DFT results

Fe2P-type Mn2P [P-62m] | DFT-r2SCAN | μ_0M_s: 1.29 T | spin polarization at the Fermi level: -33 %
ScLaO2Te [Cmcm, No. 63] | DFT-r2SCAN | 2p orbital population per O atom (occupied states): 4.8 | centre of gravity of the occupied O 2p states with respect to the top of the valence band: -4.12 eV | 5s orbital population per Te atom (occupied states): 1.7 | centre of gravity of the occupied Te 5s states with respect to the top of the valence band: -10.25 eV | 5p orbital population per Te atom (occupied states): 4.7 | centre of gravity of the occupied Te 5p states with respect to the top of the valence band: -1.73 eV
FeB-type CuYb | DFT-r2SCAN | unscreened Drude ħω_p: 3.44 eV | unscreened plasma energy (minimum over polarisation directions): 2.84 eV | energy of the lowest plasmon mode: 6.91 eV | Q_LSP (−ε′/ε″) at 633 nm: 0.82 | solar absorptance αs (opaque): 33 % | visible light transmission (VLT) through a 10 nm film: 32 %
AmFr2Cl8 [C2/m, No. 12] | r²SCAN+rVV10 | density-of-states mass of conduction electrons: 15 m_e | NC (300 K): 1.4e+21 per cm³ | separation between the lowest conduction band and the next one of the same spin: 0.00 eV | effective hole mass: 2.4 m_e | mh* (DOS): 6.2 m_e | effective density of states at the valence band edge at room temperature: 3.9e+20 per cm³
MnLa2Ge4 [Amm2, No. 38] | DFT-r2SCAN | C11: 126 GPa | C13: 56.4 GPa | C22: 119 GPa | C23: 49.9 GPa | C33: 105 GPa | C44: 44.5 GPa
Pu3NiRb2O12 [R-3m, No. 166] | r²SCAN shifted to the HSE06 gap | ordinary refractive index at 589 nm: 2.63 | refractive index nc at 589 nm: 2.43
Ca6AsN2I3 [C2/m] | r²SCAN+rVV10 | electron m* at 13° relative to [10−1]: 0.55 m_e | electron m* at 6° relative to [101]: 0.63 m_e | electron effective mass along [010]: 0.67 m_e
ZrTeS4 [C2/m, No. 12] | r²SCAN+rVV10 | hole effective mass at 3 degrees from the crystallographic c direction: 0.16 m_e | hole mass along the b-axis: 0.41 m_e | hole effective mass at 3° from the normal to the bc plane: 0.88 m_e
PdRh2Mg2Sc5 [P4/mbm, No. 127] | DFT-r2SCAN | reflectance (λ = 450 nm): 48 % | reflectance (λ = 550 nm): 50 % | reflectance (λ = 633 nm): 57 % | reflectance (λ = 650 nm): 58 %
SiH2Se [Pnna, No. 52] | r²SCAN+rVV10 | energy spacing of the two uppermost valence bands: 0.10 eV
MgCoO2H2Cl2 [P3m1, No. 156] | r²SCAN+U+rVV10 | electric field gradient Vzz at Mg: 1.29 ×10²¹ V/m² | Mg-site field-gradient asymmetry parameter: 0.00 | modulus of the magnesium nuclear quadrupole coupling e²Qq/h: 6.20 MHz | highest ν_NQR(Mg): 1.86 MHz | electric field gradient Vzz at Co: 8.36 ×10²¹ V/m² | Co-site field-gradient asymmetry parameter: 0.00
MnGeI4 [C2/m] | DFT-HSE06 | calculated smallest valence-to-conduction band separation at the same k-point: 2.96 eV | calculated band-gap energy (incl. SOC): 2.84 eV
NiCo4Cr [P4/mmm, No. 123] | DFT-r2SCAN | net magnetization: 1.25 μ_B/atom
Y2LaNa3Te6 [C2/m, No. 12] | r²SCAN+rVV10 | C46: 6.2 GPa
U3NaCs3S8 [R-3m, No. 166] | r²SCAN+rVV10 | formation enthalpy: -1.72 eV/atom
BaZnTi2O6 [C2/c] | DFT-HSE06 | calculated energy gap: 4.88 eV